Computed values

- a-InGaZnO4 at a low density of 4.75 g/cm³, O atom (of a hydroxyl; neighbours Zn at 1.99 Å (which has 4 O), In at 2.12 Å (4 O), In at 2.54 Å (5 O); H at 0.968 Å; 0.97 Å from the defect) at an O vacancy holding two H (charge +2; as one H on metal and a hydroxyl; the missing O was bonded to 1 In and 3 Zn; nearest metals Zn at 1.9 Å, In at 1.9 Å, Zn at 2.0 Å, Zn at 3.1 Å and Zn at 3.2 Å): LAK on r2SCAN geometries (remark: such values missed their lab check; a learned potential made the glass) ¹⁷O quadrupolar coupling constant C_Q -6.65 MHz, asymmetry ηQ of the quadrupole coupling tensor 0.55